Computed values

the Boltzmann equation for a metal (r²SCAN, scaled by Ziman's formula, with PBEsol's spin-orbit correction) predicts that Nb<sub>2</sub>HfC<sub>3</sub> (I4/mmm, No. 139) (spin-orbit: if heavy) has a Ziman resistivity ρ<sub>e</sub>-ph at T = 77 K (r²SCAN plus SOC correction, if any) of 4.05 μΩ-cm. the Boltzmann equation for a metal (r²SCAN, scaled by Ziman's formula, with PBEsol's spin-orbit correction) gives Zn<sub>3</sub>PtSr<sub>2</sub> (Fmmm, No. 69) a Ziman resistivity ρ<sub>e</sub>-ph at T = 77 K (r²SCAN plus SOC correction, if any) of 4.81 μΩ-cm. the Boltzmann equation for a metal (r²SCAN, scaled by Ziman's formula, with PBEsol's spin-orbit correction) predicts that Pb<sub>2</sub>Mg<sub>2</sub>Ba (P4/nmm, No. 129) (spin-orbit: if heavy) has a Ziman resistivity ρ<sub>e</sub>-ph at T = 77 K (r²SCAN plus SOC correction, if any) of 9.05 μΩ-cm. the Boltzmann equation for a metal (r²SCAN, scaled by Ziman's formula, with PBEsol's spin-orbit correction) gives CaY3Pt2 (Pmc21) a Ziman resistivity ρ<sub>e</sub>-ph at T = 77 K (r²SCAN plus SOC correction, if any) of 52.41 μΩ-cm. the Boltzmann equation for a metal (r²SCAN, scaled by Ziman's formula, with PBEsol's spin-orbit correction) predicts that Pt<sub>3</sub>SrAs (P4mm, No. 99) has a Ziman resistivity ρ<sub>e</sub>-ph at T = 77 K (r²SCAN plus SOC correction, if any) of 9.96 μΩ-cm. the Boltzmann equation for a metal (r²SCAN, scaled by Ziman's formula, with PBEsol's spin-orbit correction) predicts that Ba3BiO (Pm-3m) has a Ziman resistivity ρ<sub>e</sub>-ph at T = 77 K (r²SCAN plus SOC correction, if any) of 9.42 μΩ-cm. the Boltzmann equation for a metal (r²SCAN, scaled by Ziman's formula, with PBEsol's spin-orbit correction) predicts that Hf2Pd (I4/mmm) has a Ziman resistivity ρ<sub>e</sub>-ph at T = 77 K (r²SCAN plus SOC correction, if any) of 3.61 μΩ-cm. the Boltzmann equation for a metal (r²SCAN, scaled by Ziman's formula, with PBEsol's spin-orbit correction) gives HfSiSe (hafnium silicon selenide) (P4/nmm, No. 129) a Ziman resistivity ρ<sub>e</sub>-ph at T = 77 K (r²SCAN plus SOC correction, if any) of 2.17 μΩ-cm.